Simulation summary

With r²SCAN molecular dynamics, we obtain for the recoil ejection of HfF from the surface of clean amorphous HfO2 after replacing O with 2 F at 2.5 nm⁻² (kick along the outward normal to the group HfF as a whole, which has 2 Hf-O and 2 Hf-F bonds to the surface and whose Hf lies 1.83 Å below the highest atom, 1.19 nm² cell at 0 K, one trajectory after a recoil of 17.18 eV, the departing fragment being the kicked atoms with any ligands that hung on them, less any that have broken away) (remark: a learned potential made the glass) a peak retarding force on the leaving fragment of 9.59 eV/Å and a Δz at F_max for the departing fragment of 1.23 Å. With r²SCAN molecular dynamics, we obtain for the recoil ejection of Cl from the surface of α-quartz SiO2(0001) (9.7 geminal Si–OH per nm²) modified with HCl at 4.2 nm⁻² (kick along the outward normal to the Cl atom, which has no covalent bonds to the surface and lies 1.03 Å below the highest atom, 1.44 nm² cell at 0 K, one trajectory after a recoil of 2.07 eV, the departing fragment being the kicked atoms with any ligands that hung on them, less any that have broken away) (remark: may be off, as the trajectory didn't conserve energy well) a peak retarding force on the leaving fragment of 1.64 eV/Å and a Δz at F_max for the departing fragment of 5.59 Å.